First-principles data

compound; space group; system; theory; remark; result
a-In–Ga–Zn–O with cation ratio In:Ga:Zn = 1:1:2; -; "O atom (neighbours Ga at 1.77 Å (which has 4 O), Zn at 1.92 Å (3 O), Zn at 2.01 Å (3 O); 2.58 Å from the defect) at interstitial H (charge -1; as H on metal; nearest metals Zn at 1.7 Å, Zn at 1.8 Å, Zn at 2.8 Å, Zn at 3.0 Å and In at 3.0 Å)"; HSE06 on r²SCAN geometries; "such values missed their lab check; a learned potential made the glass; usually not the lowest form at this charge"; "¹⁷O NMR quadrupolar coupling parameter C_Q -4.98 MHz; quadrupolar asymmetry parameter ηQ 0.72"
α-quartz SiO2; P3221; Zr on Si's site next to interstitial O, charge -1, spin 1/2, about C1 symmetry, nucleus: Zr with 5 O at 1.95 to 2.06 Å, part of the defect, 2.06 Å from the atom with the most spin; r²SCAN on HSE06 geometries; "the isotropic part is numerically unsure by about 3 MHz; the isotropic part lacks core polarization; in a test radical the isotropic part was over 25% off the all-electron value"; a_iso(⁹¹Zr) 21.6 MHz
Mo3Al; Pm-3n; Mn on Al's site; PBEsol on r²SCAN geometries; not checked against measurements; dissolution energy of Mn with elemental bulk Mn and Al as reference states 1.46 eV
diamond cubic Si; -; Rh at a substitutional site, charge state -1, free-carrier scattering neglected, defect concentration 1 × 10²⁰ cm⁻³, T = 300 K, RTA; r²SCAN + T-matrix and Boltzmann transport; "this method missed its lab check on dopants that give free carriers; rough, as its electronic state depends on the k-points; its structure depends on the supercell's size"; "frequency at which the cumulative κL reaches 50% of its total 3.6 THz; phonon MFP at 50% thermal conductivity accumulation 63 nm"
hydrogen loss from adsorbed SiH3CH3 (SiH3CH3* → SiH2CH3* + H*) on the Mo/Si-terminated (110) slab of tetragonal MoSi2; -; -; harmonic transition-state theory on rev-vdW-DF2; "this method missed its lab check on barriers; an earlier saddle may be higher"; "log10 of the forward rate coefficient in s⁻¹ at 200 °C 12.7; log10 of the forward rate coefficient in s⁻¹ at 300 °C 12.7; log10 of the forward rate coefficient in s⁻¹ at 400 °C 12.8; log10 kb (s⁻¹ per site, unit coverages) at 300 °C 12.9; log10 of the probability of reaction per surface impingement from the gas at 300 °C 0.0"
bare In0.5Ga0.5As(110); -; "etch step *Ga + *AsH2 + HCl(g) → *Ga-Cl + AsH3(g) (HCl turning AsH2 into AsH3, with its Cl going to Ga; once the site has reacted with 2 HCl), 1.46 nm² cell"; RPBE//r²SCAN+rVV10; "not checked against measurements; the alloy is an ordered stand-in"; "adsorption energy of the pre-reaction complex (negative if exothermic) -0.06 eV; ΔE_rxn with reactants and products at infinite separation -0.98 eV; energy change on forming the adsorbed products from the separated reactants 0.15 eV"
surface-hydroxylated bixbyite-structured In2O3(111) bearing 3.4 bridge-bonded OH per nm²; -; "Br atom (bonded to In of the surface; accepting an H bond from O) of reacted HBr (split into Br (on In) and H (on O)), surface coverage 0.56 nm⁻²"; r²SCAN+rVV10; other products may be lower; "adsorbate–surface Br–In bond length 2.65 Å; d(H···A) of the H-bond accepted from O 2.52 Å; height h above the top non-H atom of the adsorbate-free slab 0.9 Å"
hexagonal TaN; P-62m, No. 189; substitutional Ti on the Ta site, energetically preferred site among the inequivalent ones; r²SCAN; -; "QTAIM atomic charge q(Ti) 1.74 e; magnetic moment on the Ti atom 0 μB; Ω_rel -2.3 Å3; closest Ti-N contact 2.16 Å"